We ran r²SCAN on AlBeAu [F4̄3m] and found that its magnetization M is 0.00 Bohr magnetons per atom.

When AlLaTeO₆ [P3̄1c] is calculated with r2SCAN+rVV10, the magnetization M is 0.00 Bohr magnetons per atom.

When B₁₁C₁₂N₉ [Pm] is calculated with r²SCAN, the magnetization M is 0.00 Bohr magnetons per atom.

We ran r²SCAN on Ga₃F₈ [Immm] and found that its magnetization M is 0.00 Bohr magnetons per atom.

When Be₃Ge₂SiAs₆ [Pna2₁] is calculated with r2SCAN+rVV10, the magnetization M is 0.00 Bohr magnetons per atom.

When Zn₂₆CuO₂₇ [I4/mmm] is calculated with r2SCANh (remark: the magnetic order is undecided), the magnetization M is 0.02 Bohr magnetons per atom.

When Mg₂PBr [Pna2₁] is calculated with r²SCAN, the magnetization M is 0.00 Bohr magnetons per atom.

When RuCoFe₂ [F4̄3m] is calculated with r²SCAN, the magnetization M is 2.28 Bohr magnetons per atom.

We ran r2SCAN+rVV10 on ZnCs₄Se₃ [P2₁3] and found that its magnetization M is 0.00 Bohr magnetons per atom.

We ran r²SCAN on Ir₂CaAs₂ [P3₂21] and found that its magnetization M is 0.00 Bohr magnetons per atom.

We ran r2SCAN+rVV10 on InZn₄Na₃F₁₂ [Pm] and found that its magnetization M is 0.00 Bohr magnetons per atom.

When Ni3SnAs [Pnma] is calculated with r²SCAN, the magnetization M is 0.00 Bohr magnetons per atom.